Computed values

crystal	symmetry	case	theory	result
Ba$_{4}$ZrSe$_{6}$	#167	at a temperature of 300 K	r2SCAN+rVV10	cutoff frequency for 50% of the phonon heat transport 36 cm⁻¹; cutoff frequency for 90% of the phonon heat transport 111 cm⁻¹
LiTa$_{3}$O$_{8}$	#14	at a temperature of 600 K	r²SCAN	third-order force as a percentage of the second-order force for classical thermal displacements 20; percentage share of four-phonon interactions in the scattering of heat-conducting phonons 10; tunnelling contribution as a percentage of thermal conductivity 39